Rb2SnI6 (space group Fm-3m), +2.4% biaxial strain in the (001) plane by HSE06 -> calculated energy band gap 0.91 eV
ZrMoN2 (space group R-3m, No. 166), -0.75% (0001) biaxial strain by WC -> calculated energy band gap 0.00 eV
SiGe (space group P-3m1, No. 164), +1.2% (0001) biaxial strain by rev-vdW-DF2 (remark: doubtful: the gap is so narrow that the bands may be crossed or inverted) -> calculated energy band gap 0.11 eV [experiment: Si0.5Ge0.5 (alloy, amorphous): optical gap = 1.45 eV (film, hydrogenated a-Si,Ge:H, about 50 at.% Ge, glow discharge, Tauc plot)]
AlN (space group F-43m) by GW (G₀W₀@LDA) -> calculated energy band gap 4.81 eV [experiment: band gap = 5.34 eV (zinc blende, indirect)]